Calculated properties

Pd$_3$S$_4$Cl$_2$ (C2/m) | r2SCAN+rVV10 | energy above the convex hull of competing phases: 18 meV/atom
BaCuBS3 (C2/m) | r²SCAN | magnetic moment: 0.00 Bohr magnetons per atom
CuCrF$_6$ (P222$_1$) | r2SCAN+U | formation enthalpy: -2.35 eV/atom
LaAgAs$_2$ (P4/nmm) | r²SCAN | energy above the convex hull of competing phases: 22 meV/atom | DOS at E$_F$: 0.21 per eV per atom